DFT results

Crystal & Case & Method & Remark & Result \\
\hline
rhombohedral InSe & Co interstitial defect & DD-RSH-CAM & - & d_min(Co–Se), q = +2 2.43 Å; d_min(Co–Se), q = +1 2.64 Å \\
Co on W's site beside an adatom of H in free-standing monolayer 2H-WSe2 & - & HSE06 hybrid DFT & such sites, shapes and spins missed their lab check & shortest Co–Se bond length, charge state -2 2.30 Å; Bader charge of the Co atom in charge state -2 0.41 e; shortest H–Se bond length, charge state -2 1.49 Å; H height above the top atomic layer in charge state -2 1.17 Å; Bader charge of the H atom in charge state -2 -0.13 e \\